Calculated properties

SnAu<sub>3</sub>Cs<sub>2</sub> (Pmma, No. 51) | r²SCAN | ρ 8.60 g/cm3 | energy relative to competing phases 51 meV/atom | atomization energy per atom 2.85 eV/atom | D(E<sub>F</sub>) 0.33 per eV per atom
CuPtCa (Imma, No. 74) | GGA-PBEsol | bulk modulus B<sub>0</sub> 115 GPa
Nb2VC2 (C2/m), neutral C vacancy, C-rich | r²SCAN | E<sub>f</sub> 1.84 eV
BiCoTi (F-43m, No. 216) | r2SCAN+rVV10 | formation energy per atom -0.29 eV/atom
SnNiP (P2<sub>1</sub>/c, No. 14) | r²SCAN | V/N 16.8 Å3/atom
laurite (RuS<sub>2</sub>) | r²SCAN | effective electron mass m<sub>n</sub>* in the direction of lowest mass 0.38 m₀ | maximum directional electron effective mass 0.38 m₀ | energy separation to the next conduction band at the CBM 1.95 eV | minimum CB to CB+1 separation ΔE<sub>min</sub> around the CBM 1.77 eV | splitting between the spin-up and spin-down conduction band minima 0.00 eV | m<sub>h</sub>* along the lightest direction 1.82 m₀
Hf6Al2N (Fm-3m), dilute V solute | r²SCAN | dilute heat of solution of V 0.12 eV | solution enthalpy ΔH<sub>sol</sub> of V at the solid solubility limit 0.15 eV | volume change per V solute atom 0.3 Å^3
Dy<sub>4</sub>AsTe<sub>3</sub> (Cmmm, No. 65) | r2SCAN+rVV10 | V/N 27.5 Å3/atom
cubic Ag<sub>2</sub>O, non-spin-polarized | r²SCAN | ρ 7.15 g/cm3 | atomization energy per atom 3.01 eV/atom; vs experimental value: Ag2O (Pn-3m): cohesive energy 849.32 kJ/mol (298 K); Ag2O (cubic, Pn-3m): density 7.22 g/cm³ (298 K)
ZnSO<sub>4</sub> (F-43m, No. 216), (1 1 0) surface | r²SCAN | IP 8.31 eV
Au<sub>2</sub>Ba (P6/mmm, No. 191), (20-21) surface | r²SCAN | work function 3.23 eV
CdLa<sub>2</sub>O<sub>2</sub>Se<sub>2</sub> (P4<sub>2</sub>/nmc, No. 137) | r2SCAN+rVV10 | V/N 21.9 Å3/atom
CrB-type NbB (Cmcm) | r²SCAN | G-modulus 210 GPa | Young modulus 502 GPa
ordered Ga<sub>0.75</sub>Al<sub>0.25</sub>Sb (P-43m, No. 215) | HSE06+D3 | calculated bandgap energy 1.15 eV
cerium bismuth telluride Ce2BiTe (#123) | r2SCAN+rVV10 | formation energy per atom -1.43 eV/atom
Hf<sub>6</sub>N<sub>5</sub> (C2/m, No. 12), (0 2 1) surface | RPA, on RPBE's structures | CO adsorption energy (RPA) -2.40 eV
Pb<sub>2</sub>Sb<sub>2</sub>Te<sub>5</sub> (P-3m1, No. 164), neutral Te vacancy, Te-rich | r2SCAN+rVV10 | E<sub>f</sub> 1.90 eV
Mg2CdTeSe2 (Cmc21) | HSE | calculated smallest valence-to-conduction band separation at the same k-point 2.76 eV | ρ 4.22 g/cm3 | energy relative to competing phases 45 meV/atom
TiAlLiO<sub>4</sub> (Imma, No. 74) | r²SCAN | ρ 3.55 g/cm3 | energy relative to competing phases 39 meV/atom | atomization energy per atom 6.12 eV/atom
bixbyite In<sub>2</sub>O<sub>3</sub>, interstitial Al atom | a hydrogen-like model (on r2SCAN's band mass) (remark: a hydrogen-like estimate) | donor ionisation energy (E<sub>C</sub> − E<sub>D</sub>) 0.03 eV | depth ΔE of the deepest defect level from the closer of E<sub>c</sub> and E<sub>v</sub> 0.23 eV
SrHfB2O6 (#148) | r2SCAN+rVV10 | V/N 12.0 Å3/atom
Zn3SeS2 (Imm2) | HSE | calculated smallest valence-to-conduction band separation at the same k-point 2.92 eV | calculated band gap in the presence of spin-orbit coupling 2.87 eV
RbC<sub>4</sub>O<sub>3</sub>N<sub>2</sub>H<sub>4</sub>Cl (P2<sub>1</sub>/c, No. 14), face: (1 1 1) | r²SCAN | surface energy weighted by Wulff facet area fractions 0.15 J m⁻² | area fraction of the dominant facet family in the Wulff shape 26 % | degree of flatness of the equilibrium particle shape 1.81 | elongation of the equilibrium crystal shape 1.07 | sphericity (Wulff construction) 0.86 | 5 nm particle formation energy -0.782 eV/atom
Al<sub>3</sub>YN<sub>4</sub> (Cm, No. 8) | DFT-LDA | formation energy per atom -1.52 eV/atom